Computed values

| Formula | Space group | System | Functional | Formation enthalpy [eV/atom] |
|---|---|---|---|---|
| intermetallic Ti$_{3}$Nb$_{2}$Mn$_{6}$Sn | P$\bar{3}$m1, No. 164 | - | r²SCAN | -0.07 |
| Y2Cu2MgS5 | Cmcm | - | r2SCAN+rVV10 | -1.60 |
| strontium cobalt scandium nitride (Sr$_{2}$Co$_{2}$ScN$_{3}$) | P2/m, No. 10 | - | r²SCAN | -0.89 |
| Ti2V4CoAl3 | R-3m | - | GGA-PBEsol | -0.20 |
| V4Mn3C2 | I4/mmm | - | r²SCAN | -0.36 |
| cesium tin selenide (Cs$_{2}$Sn$_{2}$Se$_{3}$) | P2$_{1}$3, No. 198 | - | rev-vdW-DF2 | -0.81 |
| strontium cadmium sulfide (SrCdS$_{2}$) | P6$_{3}$mc, No. 186 | - | r²SCAN | -1.52 |
| hafnium niobium oxide (HfNb$_{2}$O$_{7}$) | Pnna, No. 52 | - | r2SCAN+rVV10 | -3.17 |
| AlHfO$_{2}$(BO$_{3}$) | C2/c, No. 15 | - | r²SCAN | -3.22 |
| V$_{5}$W$_{2}$B$_{4}$C$_{5}$ | P$\bar{6}$m2, No. 187 | no spin | r²SCAN | -0.51 |
| titanium carbide (Ti$_{8}$C) | Fm$\bar{3}$m, No. 225 | - | r²SCAN | -0.15 |
| TaVSbTe$_{6}$ | P3, No. 143 | - | r2SCAN+rVV10 | -0.30 |
| nickel palladium antimonide (Ni$_{3}$PdSb$_{3}$) | P$\bar{3}$m1, No. 164 | - | r2SCAN+rVV10 | -0.21 |
| Mg2Pt2H | Cmce | - | GGA-PBEsol | -0.64 |
| bismuth niobium oxide (BiNbO$_{4}$) | P2$_{1}$3, No. 198 | - | r²SCAN | -2.20 |
| sodium lithium mercury germanide (NaLiHgGe) | P$\bar{1}$, No. 2 | - | r2SCAN+rVV10 | -0.19 |